| crystal | system | method | remark | Ga dopant segregation energy referenced to the mid-film position, negative for favorable segregation [eV per Ga] |
|---|---|---|---|---|
| vacuum-separated Hf0.5Zr0.5O2 (100) slab containing 6 cation planes and constructed from the non-centrosymmetric orthorhombic structure (space group Pca2_1) | polarization along c, layer-ordered Hf/Zr, 1×2 surface cell, clean faces, 2 Ga on Hf sites and 1 O vacancy per 51 Å², dopants in the surface cation layer on the side whose vacuum level was lower in the undoped film | PBEsol on r²SCAN+rVV10 geometries | the same calculation in r2SCAN+rVV10 missed its lab check; the doped film is only metastable; the doped film is only metastable with the dopants in the middle | -1.249 |